Simulation summary

## zinc blende BeS
r2SCAN meta-GGA results
effective mass of electrons: 0.36 mₑ

## 3R-MoSSe, biaxially strained by -3% in the (0001) plane
optB88-vdW results
average volume per atom: 19.1 Å³/atom

## HfMoCo4 (space group F-43m, no. 216)
PET-OMat-S (machine-learned potential) results
remark: without LO-TO splitting
highest-frequency Γ mode without LO–TO splitting: 340 cm-1

## Al2SeS (space group R3m, no. 160), using the Ga2SeS cell parameters
r2SCAN+D3(BJ) results
hole conductivity effective mass (directional harmonic mean): 0.527 mₑ